Computed values

Formula, Space group, Case, Theory, Remark, Result
AuGeAs, Cc, no spin, r2SCAN+rVV10, -, volume 21.3 Å³ per atom
CuBS2, Pna2_1, -, AFQMC on the volume (with the RPA's size correction), -, bulk modulus by AFQMC 122 GPa; volume by AFQMC 14.09 Å³ per atom; correction by AFQMC to the volume -0.1 %
Mn4MoC2, Cmcm, -, r²SCAN, -, volume 12.1 Å³ per atom
NaClF2, R-3m, (02-21) surface, r²SCAN, perhaps lowered by a distortion, surface energy 0.23 J/m²
CoNi6Ga, R-3m, "double counting: fixed, bands: pbesol, kelvin: 600", "PBEsol+DMFT at 600 K with a fixed double counting, paramagnetic", -, "paramagnet's gap by DMFT 0.0 eV; mass enhancement by DMFT 2.00; electronic heat capacity coefficient γ by DMFT, per formula unit 72.0 mJ/(mol K²); paramagnet's largest lasting local moment along one axis by DMFT 1.02 μB; largest instantaneous local moment along one axis by DMFT 1.70 μB"
Mn3Li8Si4O15, Cm, -, "r2SCAN+U, by a search for non-collinear orders", -, net moment with spins free to turn 0.00 μB per formula unit
NiCaN2, Amm2, -, r²SCAN, -, density 4.50 g/cm³; energy above competing phases 214 meV/atom; cohesive energy 4.44 eV/atom; states at Fermi level 0.33 per eV per atom
Al6CuPd3Fe2, P-3m1, -, r²SCAN, -, volume 13.4 Å³ per atom
Sc3CoC4, Immm, -, r²SCAN, the magnetic order is undecided, largest atomic moment 0.55 μB; magnetisation 0.00 T; size of the spin polarisation at Fermi level 0.00 %; lead of parallel spins over the best other order -6 meV per magnetic atom
YAlB2O6, C2/c, -, r2SCAN0, -, volume 8.5 Å³ per atom
V3MnAg2S8, P2_13, -, r2SCAN+rVV10, -, volume 18.5 Å³ per atom
GeV2S4, Fd-3m, -, HSE06, -, theoretical band gap 0.15 eV
SrScRhS4, Pnma, -, r²SCAN, -, energy of formation -1.69 eV per atom
Ni2ZnGeO5, P2_1/m, -, r2SCAN+U, -, volume 10.0 Å³ per atom
La3CuO5, P21/m, -, r²SCAN, -, energy of formation -3.14 eV per atom
MgAl2Te4, I-4, -, G0W0 from r2SCAN, -, "theoretical excess of the least direct gap over the band gap by G0W0, before the exciton 0.00 eV"